Simulation summary

Calculations on an As dangling bond (backed by one Al, one Ga and one In) near the interface of Al2O3 on As-terminated In0.5Ga0.5As(001) (1.0 Å into the In0.5Ga0.5As from interface 2, the lower As-terminated (001) face of In0.5Ga0.5As against Al2O3, total charge 0, reaction: As-H + HF → As-F + H2) with r2SCAN+rVV10 (remark: one path at one site in one model; an end point may not be fully relaxed; not checked against measurements) yield an energy of the final state with respect to the neutral passivated site alone and a free HF molecule of 0.60 eV and a total-energy change from separated reactants to separated products of 0.24 eV.